Simulation summary

- orthorhombic lithium nickel fluoride Li2NiF4 in Imma, orthorhombic: r2SCAN+U (remark: without scattering by spins) lattice thermal conductivity along the a axis at 300 K from the Boltzmann transport equation with r2SCAN+U 5.13 W/(m K), r2SCAN+U phonon thermal conductivity in the b direction at 300 K from the Boltzmann transport equation 9.74 W/(m K), lattice thermal conductivity along the c axis at 300 K (BTE, r2SCAN+U) 5.68 W/(m K), phonon thermal conductivity κph in the direction where it is highest, from the Boltzmann equation with r2SCAN+U at 300 K 9.74 W/(m K), average κL at 300 K without isotope scattering (r2SCAN+U, phonon BTE) 6.90 W/(m K)
- triclinic Fe7O4(PO4)4 in P-1, triclinic: r2SCAN+U (remark: without scattering by spins) lattice thermal conductivity along the a axis at 300 K from the Boltzmann transport equation with r2SCAN+U 2.41 W/(m K), r2SCAN+U phonon thermal conductivity in the b direction at 300 K from the Boltzmann transport equation 2.42 W/(m K), lattice thermal conductivity along the c axis at 300 K (BTE, r2SCAN+U) 3.61 W/(m K), phonon thermal conductivity κph in the direction where it is highest, from the Boltzmann equation with r2SCAN+U at 300 K 3.76 W/(m K), average κL at 300 K without isotope scattering (r2SCAN+U, phonon BTE) 2.97 W/(m K)
- monoclinic CoPO4 in Cc, monoclinic: r2SCAN+U (remark: without scattering by spins) lattice thermal conductivity along the a axis at 300 K from the Boltzmann transport equation with r2SCAN+U 1.17 W/(m K), r2SCAN+U phonon thermal conductivity in the b direction at 300 K from the Boltzmann transport equation 1.16 W/(m K), lattice thermal conductivity along the c axis at 300 K (BTE, r2SCAN+U) 1.29 W/(m K), phonon thermal conductivity κph in the direction where it is highest, from the Boltzmann equation with r2SCAN+U at 300 K 1.31 W/(m K), average κL at 300 K without isotope scattering (r2SCAN+U, phonon BTE) 1.19 W/(m K)
- β-Cu3V2O8: r2SCAN+U (remark: without scattering by spins) lattice thermal conductivity along the a axis at 300 K from the Boltzmann transport equation with r2SCAN+U 6.82 W/(m K), r2SCAN+U phonon thermal conductivity in the b direction at 300 K from the Boltzmann transport equation 7.42 W/(m K), lattice thermal conductivity along the c axis at 300 K (BTE, r2SCAN+U) 4.23 W/(m K), phonon thermal conductivity κph in the direction where it is highest, from the Boltzmann equation with r2SCAN+U at 300 K 7.42 W/(m K), average κL at 300 K without isotope scattering (r2SCAN+U, phonon BTE) 5.73 W/(m K)
- inverse spinel NiFe2O4 in Imma, orthorhombic: r2SCAN+U (remark: without scattering by spins) lattice thermal conductivity along the a axis at 300 K from the Boltzmann transport equation with r2SCAN+U 29.84 W/(m K), r2SCAN+U phonon thermal conductivity in the b direction at 300 K from the Boltzmann transport equation 29.43 W/(m K), lattice thermal conductivity along the c axis at 300 K (BTE, r2SCAN+U) 27.74 W/(m K), phonon thermal conductivity κph in the direction where it is highest, from the Boltzmann equation with r2SCAN+U at 300 K 29.84 W/(m K), average κL at 300 K without isotope scattering (r2SCAN+U, phonon BTE) 29.29 W/(m K); vs experimental value: NiFe2O4 (inverse spinel, Fd-3m): thermal conductivity = 3.8 W/(m K) (298 K, approximate value)
- orthorhombic Ni3(AsO4)2 in Cmce, orthorhombic: r2SCAN+U (remark: without scattering by spins) lattice thermal conductivity along the a axis at 300 K from the Boltzmann transport equation with r2SCAN+U 14.89 W/(m K), r2SCAN+U phonon thermal conductivity in the b direction at 300 K from the Boltzmann transport equation 12.98 W/(m K), lattice thermal conductivity along the c axis at 300 K (BTE, r2SCAN+U) 16.61 W/(m K), phonon thermal conductivity κph in the direction where it is highest, from the Boltzmann equation with r2SCAN+U at 300 K 16.61 W/(m K), average κL at 300 K without isotope scattering (r2SCAN+U, phonon BTE) 14.97 W/(m K)
- NiTeO3 in Pnma: r2SCAN+U (remark: without scattering by spins) lattice thermal conductivity along the a axis at 300 K from the Boltzmann transport equation with r2SCAN+U 4.44 W/(m K), r2SCAN+U phonon thermal conductivity in the b direction at 300 K from the Boltzmann transport equation 4.81 W/(m K), lattice thermal conductivity along the c axis at 300 K (BTE, r2SCAN+U) 4.38 W/(m K), phonon thermal conductivity κph in the direction where it is highest, from the Boltzmann equation with r2SCAN+U at 300 K 4.81 W/(m K), average κL at 300 K without isotope scattering (r2SCAN+U, phonon BTE) 4.59 W/(m K)
- orthorhombic scandium titanium oxide Sc2TiO5 in Cmc21, orthorhombic: r2SCAN+U lattice thermal conductivity along the a axis at 300 K from the Boltzmann transport equation with r2SCAN+U 10.19 W/(m K), r2SCAN+U phonon thermal conductivity in the b direction at 300 K from the Boltzmann transport equation 8.36 W/(m K), lattice thermal conductivity along the c axis at 300 K (BTE, r2SCAN+U) 10.18 W/(m K), phonon thermal conductivity κph in the direction where it is highest, from the Boltzmann equation with r2SCAN+U at 300 K 10.19 W/(m K), mean free path at which the normalized cumulative κph reaches 0.5 at 300 K in r²SCAN+U BTE calculations 52.7 nm, average κL at 300 K without isotope scattering (r2SCAN+U, phonon BTE) 9.59 W/(m K)
- ZrWO4 in I41/amd: r2SCAN+U (remark: without scattering by spins) lattice thermal conductivity along the a axis at 300 K from the Boltzmann transport equation with r2SCAN+U 14.36 W/(m K), r2SCAN+U phonon thermal conductivity in the b direction at 300 K from the Boltzmann transport equation 14.36 W/(m K), lattice thermal conductivity along the c axis at 300 K (BTE, r2SCAN+U) 14.68 W/(m K), phonon thermal conductivity κph in the direction where it is highest, from the Boltzmann equation with r2SCAN+U at 300 K 14.68 W/(m K), average κL at 300 K without isotope scattering (r2SCAN+U, phonon BTE) 14.53 W/(m K)
- trigonal MnSb2O6 in P-31m, trigonal: r2SCAN+U (remark: without scattering by spins) lattice thermal conductivity along the a axis at 300 K from the Boltzmann transport equation with r2SCAN+U 12.56 W/(m K), r2SCAN+U phonon thermal conductivity in the b direction at 300 K from the Boltzmann transport equation 12.56 W/(m K), lattice thermal conductivity along the c axis at 300 K (BTE, r2SCAN+U) 6.05 W/(m K), phonon thermal conductivity κph in the direction where it is highest, from the Boltzmann equation with r2SCAN+U at 300 K 12.56 W/(m K), average κL at 300 K without isotope scattering (r2SCAN+U, phonon BTE) 10.44 W/(m K)
- LaCrTeO6 in P-31c: r2SCAN+U (remark: without scattering by spins) lattice thermal conductivity along the a axis at 300 K from the Boltzmann transport equation with r2SCAN+U 8.62 W/(m K), r2SCAN+U phonon thermal conductivity in the b direction at 300 K from the Boltzmann transport equation 8.62 W/(m K), lattice thermal conductivity along the c axis at 300 K (BTE, r2SCAN+U) 6.27 W/(m K), phonon thermal conductivity κph in the direction where it is highest, from the Boltzmann equation with r2SCAN+U at 300 K 8.62 W/(m K), average κL at 300 K without isotope scattering (r2SCAN+U, phonon BTE) 7.89 W/(m K)
- Ni9O10 in P-1: r2SCAN+U (remark: without scattering by spins) lattice thermal conductivity along the a axis at 300 K from the Boltzmann transport equation with r2SCAN+U 12.89 W/(m K), r2SCAN+U phonon thermal conductivity in the b direction at 300 K from the Boltzmann transport equation 13.37 W/(m K), lattice thermal conductivity along the c axis at 300 K (BTE, r2SCAN+U) 10.61 W/(m K), phonon thermal conductivity κph in the direction where it is highest, from the Boltzmann equation with r2SCAN+U at 300 K 13.40 W/(m K), average κL at 300 K without isotope scattering (r2SCAN+U, phonon BTE) 12.42 W/(m K)
- rhombohedral NiGeO3 in R3c, rhombohedral: r2SCAN+U (remark: without scattering by spins) lattice thermal conductivity along the a axis at 300 K from the Boltzmann transport equation with r2SCAN+U 16.81 W/(m K), r2SCAN+U phonon thermal conductivity in the b direction at 300 K from the Boltzmann transport equation 16.81 W/(m K), lattice thermal conductivity along the c axis at 300 K (BTE, r2SCAN+U) 19.73 W/(m K), phonon thermal conductivity κph in the direction where it is highest, from the Boltzmann equation with r2SCAN+U at 300 K 19.73 W/(m K), average κL at 300 K without isotope scattering (r2SCAN+U, phonon BTE) 18.19 W/(m K)
- α-Cu(IO3)2: r2SCAN+U (remark: without scattering by spins) lattice thermal conductivity along the a axis at 300 K from the Boltzmann transport equation with r2SCAN+U 1.82 W/(m K), r2SCAN+U phonon thermal conductivity in the b direction at 300 K from the Boltzmann transport equation 1.18 W/(m K), lattice thermal conductivity along the c axis at 300 K (BTE, r2SCAN+U) 1.73 W/(m K), phonon thermal conductivity κph in the direction where it is highest, from the Boltzmann equation with r2SCAN+U at 300 K 2.17 W/(m K), average κL at 300 K without isotope scattering (r2SCAN+U, phonon BTE) 1.60 W/(m K)
- trigonal magnesium vanadium oxide Mg2VO3 in P-3m1, trigonal: r2SCAN+U (remark: without scattering by spins) lattice thermal conductivity along the a axis at 300 K from the Boltzmann transport equation with r2SCAN+U 34.05 W/(m K), r2SCAN+U phonon thermal conductivity in the b direction at 300 K from the Boltzmann transport equation 34.05 W/(m K), lattice thermal conductivity along the c axis at 300 K (BTE, r2SCAN+U) 24.96 W/(m K), phonon thermal conductivity κph in the direction where it is highest, from the Boltzmann equation with r2SCAN+U at 300 K 34.05 W/(m K), average κL at 300 K without isotope scattering (r2SCAN+U, phonon BTE) 33.36 W/(m K)
- MnIn2F6 in P-1: r2SCAN+U (remark: without scattering by spins) lattice thermal conductivity along the a axis at 300 K from the Boltzmann transport equation with r2SCAN+U 1.52 W/(m K), r2SCAN+U phonon thermal conductivity in the b direction at 300 K from the Boltzmann transport equation 1.85 W/(m K), lattice thermal conductivity along the c axis at 300 K (BTE, r2SCAN+U) 1.98 W/(m K), phonon thermal conductivity κph in the direction where it is highest, from the Boltzmann equation with r2SCAN+U at 300 K 2.14 W/(m K), average κL at 300 K without isotope scattering (r2SCAN+U, phonon BTE) 1.78 W/(m K)
- trigonal gallium vanadium oxide Ga4V2O9 in P-3c1, trigonal: r2SCAN+U (remark: without scattering by spins) lattice thermal conductivity along the a axis at 300 K from the Boltzmann transport equation with r2SCAN+U 4.78 W/(m K), r2SCAN+U phonon thermal conductivity in the b direction at 300 K from the Boltzmann transport equation 4.78 W/(m K), lattice thermal conductivity along the c axis at 300 K (BTE, r2SCAN+U) 7.84 W/(m K), phonon thermal conductivity κph in the direction where it is highest, from the Boltzmann equation with r2SCAN+U at 300 K 7.84 W/(m K), average κL at 300 K without isotope scattering (r2SCAN+U, phonon BTE) 5.85 W/(m K)
- rhombohedral FeV3(PO4)6 in R3, rhombohedral: r2SCAN+U (remark: without scattering by spins) lattice thermal conductivity along the a axis at 300 K from the Boltzmann transport equation with r2SCAN+U 1.83 W/(m K), r2SCAN+U phonon thermal conductivity in the b direction at 300 K from the Boltzmann transport equation 1.83 W/(m K), lattice thermal conductivity along the c axis at 300 K (BTE, r2SCAN+U) 1.62 W/(m K), phonon thermal conductivity κph in the direction where it is highest, from the Boltzmann equation with r2SCAN+U at 300 K 1.83 W/(m K), average κL at 300 K without isotope scattering (r2SCAN+U, phonon BTE) 1.76 W/(m K)
- BaFe2(P2O7)F2 in Pmmn: r2SCAN+U (remark: without scattering by spins) lattice thermal conductivity along the a axis at 300 K from the Boltzmann transport equation with r2SCAN+U 1.83 W/(m K), r2SCAN+U phonon thermal conductivity in the b direction at 300 K from the Boltzmann transport equation 2.06 W/(m K), lattice thermal conductivity along the c axis at 300 K (BTE, r2SCAN+U) 2.00 W/(m K), phonon thermal conductivity κph in the direction where it is highest, from the Boltzmann equation with r2SCAN+U at 300 K 2.06 W/(m K), average κL at 300 K without isotope scattering (r2SCAN+U, phonon BTE) 1.97 W/(m K)
- Cu5V2O10 in P-1: r2SCAN+U (remark: without scattering by spins) lattice thermal conductivity along the a axis at 300 K from the Boltzmann transport equation with r2SCAN+U 2.34 W/(m K), r2SCAN+U phonon thermal conductivity in the b direction at 300 K from the Boltzmann transport equation 1.61 W/(m K), lattice thermal conductivity along the c axis at 300 K (BTE, r2SCAN+U) 2.18 W/(m K), phonon thermal conductivity κph in the direction where it is highest, from the Boltzmann equation with r2SCAN+U at 300 K 3.03 W/(m K), average κL at 300 K without isotope scattering (r2SCAN+U, phonon BTE) 2.15 W/(m K)
- hexagonal LiIO3 in P63, hexagonal: r2SCAN+U lattice thermal conductivity along the a axis at 300 K from the Boltzmann transport equation with r2SCAN+U 2.23 W/(m K), r2SCAN+U phonon thermal conductivity in the b direction at 300 K from the Boltzmann transport equation 2.23 W/(m K), lattice thermal conductivity along the c axis at 300 K (BTE, r2SCAN+U) 2.38 W/(m K), phonon thermal conductivity κph in the direction where it is highest, from the Boltzmann equation with r2SCAN+U at 300 K 2.38 W/(m K), mean free path at which the normalized cumulative κph reaches 0.5 at 300 K in r²SCAN+U BTE calculations 7.5 nm, average κL at 300 K without isotope scattering (r2SCAN+U, phonon BTE) 2.28 W/(m K); vs experimental value: thermal conductivity = 1.27 W/(m K) (α, single crystal, in the basal plane), thermal conductivity = 0.65 W/(m K) (α, single crystal, along c)
- ZnAlCrO4 in Imma: r2SCAN+U (remark: without scattering by spins) lattice thermal conductivity along the a axis at 300 K from the Boltzmann transport equation with r2SCAN+U 31.29 W/(m K), r2SCAN+U phonon thermal conductivity in the b direction at 300 K from the Boltzmann transport equation 35.14 W/(m K), lattice thermal conductivity along the c axis at 300 K (BTE, r2SCAN+U) 34.77 W/(m K), phonon thermal conductivity κph in the direction where it is highest, from the Boltzmann equation with r2SCAN+U at 300 K 35.14 W/(m K), average κL at 300 K without isotope scattering (r2SCAN+U, phonon BTE) 34.86 W/(m K)
- tetragonal bismuth nickel oxide Bi2NiO6 in P42/mnm, tetragonal: r2SCAN+U (remark: without scattering by spins) lattice thermal conductivity along the a axis at 300 K from the Boltzmann transport equation with r2SCAN+U 10.69 W/(m K), r2SCAN+U phonon thermal conductivity in the b direction at 300 K from the Boltzmann transport equation 10.69 W/(m K), lattice thermal conductivity along the c axis at 300 K (BTE, r2SCAN+U) 11.20 W/(m K), phonon thermal conductivity κph in the direction where it is highest, from the Boltzmann equation with r2SCAN+U at 300 K 11.20 W/(m K), average κL at 300 K without isotope scattering (r2SCAN+U, phonon BTE) 10.90 W/(m K)
- monoclinic magnesium cobalt oxide MgCoO2 in P21/m, monoclinic: r2SCAN+U (remark: without scattering by spins) lattice thermal conductivity along the a axis at 300 K from the Boltzmann transport equation with r2SCAN+U 12.55 W/(m K), r2SCAN+U phonon thermal conductivity in the b direction at 300 K from the Boltzmann transport equation 17.90 W/(m K), lattice thermal conductivity along the c axis at 300 K (BTE, r2SCAN+U) 13.28 W/(m K), phonon thermal conductivity κph in the direction where it is highest, from the Boltzmann equation with r2SCAN+U at 300 K 17.90 W/(m K), average κL at 300 K without isotope scattering (r2SCAN+U, phonon BTE) 14.65 W/(m K)